Computed values

Li2GaAlO4 (C2/m), (010) surface, 5.8 Å film | PBE | valence band maximum below the vacuum level 6.28 eV